| Crystal | Symmetry | Method | Splitting of the top two valence bands [eV] |
|---|---|---|---|
| LaAlF6 | Fm-3m | r2SCAN | 0.00 |